Simulation summary

isolated Co adatom at the A-type step (square microfacet) of Ru(0001) / DFT-PBEsol (remark: the same calculation in r2SCAN+rVV10 missed its lab check on metal adatoms) / adsorption energy of the adatom attached to the step from the lower terrace, free-atom reference (negative = bound): -5.707 eV
a single Bi adatom at an A step (with a square microfacet) of Os(0001) / RPBE (remark: the same calculation in r2SCAN+rVV10 missed its lab check on metal adatoms) / adsorption energy of the adatom attached to the step from the lower terrace, free-atom reference (negative = bound): -4.501 eV